When a (001) slab of Fe₅Ni₆Ge (No. 71) (5.2-Å-thick slab) is calculated with r2SCAN meta-GGA (remark: doubtful), the spin polarization around the Fermi energy is -57.72 %.
We ran r2SCAN+SOC on a neutral Li interstitial in Li2HgHF6 (C2/m) (30-atom cell, from the pure elements) (remark: doubtful: it includes the strain energy of another functional's geometry) and found that its formation enthalpy is -4.9 eV.
When a (001) slab of Pt₃AgCu₈ (No. 12) (12.8-Å-thick slab) is calculated with HSE06 hybrid DFT, the calculated band gap Eg is 0.0 eV.
We ran r2SCAN meta-GGA on Sb substituting for Ir in NbIr3 (Pm-3m) (1 in 24) and found that its DOS near EF (about ±0.4 eV) is 0.377 states/eV per atom.
When neutral Sb_As in In₇As₂Sb₅ (No. 12) (42-atom supercell) is calculated with optPBE-vdW, the DOS near EF (about ±0.4 eV) is 0.568 states/eV per atom.
When MnAl (P4/mmm) is calculated with HSE06 hybrid DFT, the DOS near EF (about ±0.2 eV) is 0.484 states/eV per atom, the spin polarization around the Fermi energy is -52.04 % and the largest local magnetic moment (spin contribution) is 3.494 Bohr magnetons. Measurements on MnAl (τ, P4/mmm) find an ordered moment of 1.94 μB (for Mn).
When Pb_In (site 2 of 2) in RbScIn₂Cl₆ (No. 146) (1 out of 6) is calculated with DFT-LDA, the total magnetization of the cell is 1 Bohr magnetons and the largest local magnetic moment (spin contribution) is 0.308 Bohr magnetons.
We ran r2SCAN meta-GGA on a thin film exposing the (100) face of Ba₂Cu₂O₃ (thickness ≈ 13 Å, indices referred to the ordered cell, Ca substituted for the outermost Ba) and found that its VBM depth below vacuum is 4.1 eV.
We ran HSE06 hybrid DFT on a (112̄0) slab of Sc₂HfIr₂ (No. 164) (6.7-Å-thick slab) (remark: doubtful: it includes the strain energy of another functional's geometry) and found that its E_surf is 1.8 J/m2.
When N_O (site 4 of 4) in ordered ScTa₀.₅Nb₀.₅O₄ (No. 5) (1 out of 32) is calculated with DFT (PBEsol) (remark: doubtful: this method may have relaxed the cell to another structure than the given one), the largest local magnetic moment (spin contribution) is 0.426 Bohr magnetons.
We ran HSE06 hybrid DFT on SrAsP₂ (No. 2) and found that its B0 is 47 GPa.
We ran vdW-DF2 on a neutral Zn interstitial in Ba2CaCu2ZnO6 (P4/mmm) (48-atom cell) and found that its DOS near EF (about ±0.4 eV) is 0.124 states/eV per atom.